First-principles data

DFT-PBEsol run on CuAl2 (I4/mcm), randomly placed Rh atoms on Cu sites, 2.9 per 100 lattice sites, or 9% of the Cu sites finished: typical Rh–Rh nearest-neighbor distance = 4.71 Å, typical nearest-neighbor distance from Rh to Cu = 2.50 Å, typical nearest-neighbor distance from Rh to Al = 2.53 Å, typical Cu–Cu nearest-neighbor distance = 2.41 Å, typical nearest-neighbor distance from Cu to Al = 2.54 Å, typical Al–Al nearest-neighbor distance = 2.71 Å
DFT-PBEsol run on NiAl (#221), random substitution of nickel by rhodium, 6% of Ni sites, equivalent to 2.8 per 100 total lattice sites finished: typical Rh–Rh nearest-neighbor distance = 4.51 Å, typical nearest-neighbor distance from Rh to Ni = 2.85 Å, typical nearest-neighbor distance from Rh to Al = 2.51 Å, typical Ni–Ni nearest-neighbor distance = 2.85 Å, typical nearest-neighbor distance from Ni to Al = 2.47 Å, typical Al–Al nearest-neighbor distance = 2.84 Å